{"compound": "Sn2PbS3", "space_group": "No. 164", "system": "uniaxial strain ε = -2.25% along [1-100]", "method": "HSEsol", "calculated band gap [eV]": 0.0}
{"compound": "CsKCa2P2", "space_group": "P4mm", "method": "r2SCAN", "volume [Å³/atom]": 33}
{"compound": "BaMnZnF6", "space_group": "P312", "method": "mBEEF", "remark": "doubtful: it includes the strain energy of another functional's geometry", "formation energy [eV/atom]": -3.2}
{"compound": "Co5RuW2", "space_group": "No. 38", "system": "uniaxial strain ε = -1.5% along [010]", "method": "r2SCAN+rVV10", "density of states within about 0.2 eV of the Fermi level [states/eV per atom]": 0.844}
{"compound": "Pt2CoTi2Si4", "space_group": "No. 164", "method": "PBEsol", "remark": "without LO-TO splitting", "highest zone-center phonon frequency [cm-1]": 351}
{"compound": "SnHfCd2Cu4S8", "space_group": "No. 38", "system": "uniaxial strain ε = -1.6% along [100]", "method": "PBEsol", "volume [Å³/atom]": 21}
{"compound": "Ag2Sb2MnTe6", "space_group": "No. 12", "method": "HSE06", "density of states within about 0.4 eV of the Fermi level [states/eV per atom]": 0.369, "spin polarisation near the Fermi level [%]": 29.94, "largest spin moment on one atom [μB]": 4.551}
{"compound": "La2Te3", "space_group": "Fddd", "method": "optB88-vdW", "remark": "doubtful: it includes the strain energy of another functional's geometry", "formation energy [eV/atom]": -1.5, "measured": "La2Te3 (I-43d): formation enthalpy -187.5 kcal/mol (298 K)"}